DFT results

In2Rb2As2O [#12] / r2SCAN meta-GGA / onset of strong absorption (10 per μm) 2.327 eV / reflectance at 589 nm 26.53 % / refractive index at 589 nm 3.095 / extinction coefficient at 589 nm 0.289 / refractive index at 193 nm 1.297 / extinction coefficient at 193 nm 1.775
double perovskite La2MgGeO6, biaxially strained by -1% in the (0001) plane / HSE06 hybrid DFT / lattice constant a 5.459 Å / lattice constant c 13.37 Å / density 6.796 g/cm³ / mean distance to the nearest neighbour 2.004 Å / shortest distance from La to its first shell of neighbours 2.413 Å / longest distance from La to its first shell of neighbours 2.413 Å
Zn3Mg2SSe4 [#160], biaxially strained by -3% in the (10-10) plane / DFT (PBEsol) / hole mass (harmonic mean over directions) 0.361 m_e / energy relative to the unstrained cell 13.53 meV/atom / mean in-plane stress, positive in tension -3.065 GPa
Pb2ScBiO6 [R-3] / TPSS / mean electron mass 0.57 electron masses
Cd2Zn2SSeTe2 [#38], biaxially strained by -1.6% in the (001) plane / PBEsol+D3(BJ) / computed smallest direct gap 0.580 eV
Ag8SiGe3S12 [#1] / DFT (PBEsol) / volume 21.0 Å³ per atom
TaNbW2 [Fm-3m] / PET-MAD-S 1.6 (machine-learned potential) (remark: without LO-TO splitting) / top optical phonon 193 cm⁻¹
clinopyroxene MnGeO3, spin-unpolarized / DFT (PBEsol) / energy relative to the ferromagnetic start 1145 meV per Mn atom
C4H5NO3 [#19], external pressure of 4 GPa / DFT-LDA / computed band gap 3.99 eV
InSrPbSbO6 [#216] / DFT (PBEsol) / mean electron mass 0.24 electron masses
La2SiO5 [C2/c] / HSE12s / computed band gap 5.78 eV [experiment: La2SiO5 (P21/c): optical gap = 4.94 eV (undoped, indirect Tauc plot, diffuse reflectance)]
C13H6S12 [#2] / DFT-LDA / mean electron mass 2.75 electron masses
Ag3Ca4Ge [#166], external pressure of 4.5 GPa / WC / density of states within about 0.2 eV of the Fermi level 0.412 states/eV per atom
Zr3SnPb2O9 [#65] / HSE06 hybrid DFT / onset of strong absorption (10 per μm) 3.991 eV / reflectance at 589 nm 18.76 % / refractive index at 589 nm 2.528 / extinction coefficient at 589 nm 0.000 / refractive index at 193 nm 2.713 / extinction coefficient at 193 nm 1.756
Al7Ti3 [#12], (001)-plane biaxial strain: -3.6%, cell clamped out of plane / EAM (force field) / energy relative to the unstrained cell 46.04 meV/atom / mean in-plane stress, positive in tension -13.68 GPa
Pt2PdMg4 [#166] / DFT (PBEsol) / energy of formation -0.69 eV per atom
BaSrAgAs [F-43m] / AM05 / energy of formation -0.76 eV per atom
ZnNi2AgSc4 [#166] / PET-OMat-S (machine-learned potential) / energy of formation -0.38 eV per atom
alpha-V2Zn2O7 [#15] / r2SCAN+rVV10 / computed smallest direct gap 2.844 eV
Ni12Pt3Fe [#123] / r2SCAN meta-GGA / net moment 0.82 μB per atom
MoTiNb2 [#123], lattice fixed to that of Nb2WMo / DFT-LDA / density of states within about 0.2 eV of the Fermi level 1.319 states/eV per atom / mean Fermi velocity 4.114 10⁵ m/s
C15H26O3S [#1], external pressure of 1.5 GPa / MGGAC (remark: doubtful) / hole mass (harmonic mean over directions) 5.425 m_e
InCdCrBr6 [P312] / mTASK / hole mass (harmonic mean over directions) 0.360 m_e / largest spin moment on one atom 3.422 μB
Li6Pd [#166] / PET-OMat-S (machine-learned potential) / volume 16.5 Å³ per atom
In2RuZr6 [#189] / r2SCAN meta-GGA / elastic constant C33 157.8 GPa / elastic constant C44 51.11 GPa / Poisson's ratio (Hill average) 0.315 / longitudinal speed of sound in a polycrystal 4.730 km/s / transverse speed of sound in a polycrystal 2.458 km/s / elastic Debye temperature 292.5 K
BiCsS2 [#160] / PET-OMat-S (machine-learned potential) / lowest optical phonon at the zone centre (negative if imaginary) 37.50 cm⁻¹
EuCa6 [R-3], +2.4% biaxial strain in the (0001) plane / PET-OMat-S (machine-learned potential) / volume 43.7 Å³ per atom
Ga7PAs2Sb4 [#160] / r2SCAN meta-GGA / lattice constant a 4.184 Å / lattice constant c 71.68 Å / density 5.298 g/cm³ / mean distance to the nearest neighbour 2.513 Å
Mg2Y3 [P4/mmm] / optPBE-vdW / reflectance at 589 nm 57.14 % / refractive index at 589 nm 2.665 / extinction coefficient at 589 nm 3.382 / extinction coefficient at 193 nm 1.975
C10H6S2 [#2], external pressure of 4 GPa / SCC-DFTB+LJ (tight binding) / computed smallest direct gap 2.510 eV
InAl3Ga4As6Sb2 [#8], +1.2% [100] uniaxial strain / HSE06 hybrid DFT / computed smallest direct gap 0.976 eV / hole mass (harmonic mean over directions) 0.183 m_e / energy relative to the unstrained cell 1.137 meV/atom / uniaxial stress, positive in tension 1.228 GPa
Ga4AlAsBi4 [#44] / PET-OMat-S (machine-learned potential) / bulk modulus 38 GPa